Simulation summary

Within transition-state theory on r²SCAN+rVV10, the reaction [C2H5S]* + HfCl4 → Cl* + [C2H5S]HfCl3 at a full inhibitor layer of ethanethiol (bound by EtSH → C2H5S* + ½ H2; 6.3 per nm²), less one molecule per cell, on clean Ru(0001) (1.57 nm² periodic slab, gas held at 10 Pa) (remark: not checked against measurements; no saddle was found; the products lie above the transition state; with estimated vibrations) is found to have a log10 of the net rate per site in s⁻¹, ignoring competing reactions (150 °C) of -10.1, a log10 of the net rate per site in s⁻¹, ignoring competing reactions (250 °C) of -7.0 and a log10 of the net rate per site in s⁻¹, ignoring competing reactions (350 °C) of -5.0.
An interstitial aluminum atom in indium phosphide (1×10²⁰ cm⁻³ of defects in the +3 charge state, neglecting phonon-carrier scattering) was studied in PBEsol (partly with r²SCAN force constants) + T-matrix and Boltzmann transport (remark: the same calculation in r2SCAN missed its lab check on dopants that give free carriers; the defect's scattering is probably a little low), where its mean phonon-defect scattering rate from the force-constant change alone (0.5 THz) equals 0.015 ns⁻¹, its mean phonon-defect scattering rate from the force-constant change alone (1 THz) equals 1.1 ns⁻¹, its mean phonon-defect scattering rate from the force-constant change alone (1.5 THz) equals 56 ns⁻¹, its mean phonon-defect scattering rate from the force-constant change alone (2 THz) equals 81 ns⁻¹ and its mean phonon-defect scattering rate from the force-constant change alone (3 THz) equals 100 ns⁻¹.
Within transition-state theory on rev-vdW-DF2//r²SCAN+rVV10 (no better than guessing on published processes), the initial uptake of bis(ethylcyclopentadienyl)ruthenium after the inhibitor (dimethylamino)trimethylsilane (100 Pa; a layer with a one-molecule gap in each cell wherever it stays) on bare Ru(0001) versus α-cristobalite SiO2(101) with 4.9 single silanols per nm² (under 10 Pa of precursor) (remark: this method missed its lab check on sticking probabilities; first steps on ideal surfaces, not a film's selectivity; this approach missed its lab check on selectivity; uptake on Ru(0001) may be too high; uptake on hydroxylated cristobalite is rough) is found to have a log10 of the uptake rate on Ru(0001) over that on hydroxylated cristobalite (150 °C) of 28.3, a log10 of the uptake rate on Ru(0001) over that on hydroxylated cristobalite (250 °C) of 24.3 and a log10 of the uptake rate on Ru(0001) over that on hydroxylated cristobalite (350 °C) of 21.5.
Ar<sub>i</sub> diffusion in zinc-blende Si<sub>0.5</sub>Ge<sub>0.5</sub> (an ordered alloy, path: the lowest for long-range travel, charge 0) was studied in hybrid DFT (HSE06) (remark: not checked against measurements), where its migration barrier equals 1.45 eV, its migration volume (positive if pressure raises the barrier) equals 1.8 Å³, its slope of the migration barrier with tensile biaxial strain in the (001) plane equals -12 meV/%, its slope of the migration barrier with tensile strain under uniaxial stress along [110] (minimum over orientations) equals -79 meV/% and its slope of the migration barrier with tensile strain under uniaxial stress along [110] (maximum over orientations) equals 67 meV/%.
A pair made of the oxygen self-interstitial and the oxygen self-interstitial in ordered Hf<sub>0.5</sub>Zr<sub>0.5</sub>O<sub>2</sub> in Pc, no. 7 (polar orthorhombic phase, Hf and Zr in alternate (001) planes, charge -1, spin 1/2, about C1 symmetry, nucleus: O with 1 O at 2.01 Å, 2 Hf at 2.06 to 2.46 Å and 1 Zr at 2.10 Å, part of the defect and with the most spin) was studied in hybrid DFT (HSE06) (remark: this charge is never the stable one), where its principal ¹⁷O hyperfine value (smallest in size) equals 27.4 MHz, its principal ¹⁷O hyperfine value (middle in size) equals 28.8 MHz, its principal ¹⁷O hyperfine value (largest in size) equals -244 MHz and its core-polarization part of the isotropic ¹⁷O hyperfine coupling equals 78.4 MHz.
B in the Σ = 5 (310) symmetric tilt boundary of fcc Ir, tilt axis [001] (interstitial impurity, 4.28 impurity atoms per nm²) was studied in r²SCAN + Landauer transport (remark: this method missed its lab check on pure metals' clean boundaries; may not be converged), where its specific resistance added to the clean boundary's equals -0.027 fΩ m², its specific resistance equals 0.762 fΩ m², its mean electron reflection probability equals 60.9 % and its Landauer conductance per area equals 0.7990 ×10¹⁵ S/m².
Within ωB97M-V//ωB97X-D3(BJ), the breakup of the free negative ion RuBr<sub>2</sub>(CO)<sub>3</sub>⁻ into RuBr(CO)<sub>3</sub>⁻ and Br fragments (remark: not checked against measurements) is found to have a dissociation energy at 0 K of 2.57 eV.
the SiH<sub>2</sub>OCH(CH<sub>2</sub>N(CH<sub>3</sub>)<sub>2</sub>)(CH<sub>3</sub>) surface species on (100)-oriented, Ni-terminated delta-Ni<sub>2</sub>Si (axes chosen so that b < a < c) was studied in rev-vdW-DF2, where its O-Si bond length within the adsorbate equals 1.67 Å and its longest Si-H bond length within the adsorbate equals 1.72 Å.